DFT results

| Crystal | System | Theory | Remark | Result |
|---|---|---|---|---|
| SiO$_2$ α-quartz (0001) with 9.7 geminal Si–OH per nm², following replacement of 6.3 OH per nm² with F | one impact of a neutral 50 eV Ar atom, 0 K slab, normal-incidence trajectory whose line lies 0.42 Å from F at the top and 1.70 Å from H 0.1 Å under the top, taken at the projectile's force maximum | r2SCAN+rVV10 on r2SCAN geometries | not checked against measurements; one trajectory, not a mean | potential energy relative to the slab at rest and the projectile at infinity 17.57 eV |
| hydroxylated ($\bar{1}$11) face of monoclinic-phase HfO$_2$ bearing 2.3 terminal and 2.3 bridging OH groups per square nanometer | I atom (in I3Si; bonded to Si; one of 2 alike) of reacted SiI4 (split into I3Si (on Hf and O) and I (on Hf)), areal coverage of 0.76 per square nanometer | HSE06 ΔSCF on r2SCAN+rVV10 geometries | not checked against measurements; other products may be lower | chemical shift ΔE$_b$ of the iodine 3d5/2 binding energy relative to iodine bonded to silicon in SiI$_4$ vapour -0.93 eV |